| formula | symmetry | case | functional | remark | density of states within about 0.4 eV of the Fermi energy [states/eV per atom] |
|---|---|---|---|---|---|
| Cu7 Zn1 | Fm3̄m, no. 225 | Ga_Zn, site fraction 1/4 | r2SCAN | - | 0.277 |
| Ca2Cu3ZnGa4 | P-4m2 | neutral Ga vacancy (site 1 of 3), 30-atom cell | HSE06 | - | 0.350 |
| Mg1 Ni8 Zr3 | Cm, no. 8 | neutral V_Zr (next to 3 Mg, 12 Ni and 1 Zr), 36-atom simulation cell | HSE06 | - | 0.530 |
| Ir3 S8 | R3̄, no. 148 | - | r2SCAN | - | 0.229 |
| Sc5IrPt4 | P4/mmm | - | BEEF-vdW | - | 0.645 |
| Hf2TaSSe5 | - | neutral Hf vacancy (next to 2 S and 4 Se) in a sheet, 27-atom cell | BEEF-vdW | doubtful | 0.268 |
| Ca2 Ge4 Pt3 Ta1 | P4̄m2, no. 115 | - | r2SCAN+SOC | - | 0.383 |
| RuPt4Pd | P4/mmm | neutral Pt-on-Ru antisite, 54-atom cell | PBEsol | - | 1.323 |
| Au4 La1 Mg1 Zn2 | R3̄m, no. 166 | - | HSEsol | - | 0.366 |
| Mo1 Ti1 | Pmmn, no. 59 | - | r2SCAN+rVV10 | - | 1.095 |
| Pd2In3 | P-3m1 | Sn substituting for Pd, 8.33% Sn | r2SCAN+SOC | - | 0.239 |
| Ag2 Ca4 Ga1 In1 | R3̄m, no. 166 | Si_Ga, site fraction 1/4 | r2SCAN+SOC | - | 0.562 |
| Al3 Ge2 Hf3 Pt1 | P31m, no. 157 | - | HSE06 | - | 0.484 |
| Mg4 Rh5 Zn1 | P4/mmm, no. 123 | neutral V_Zn, 40-atom simulation cell | r2SCAN | - | 0.793 |
| Pd5 Se1 Sn1 | P4/mmm, no. 123 | neutral V_Pd (12-fold site), 28-atom simulation cell | WC | - | 0.587 |
| LaZnSi | P63/mmc | neutral C interstitial, 36-atom cell | PBEsol | - | 0.534 |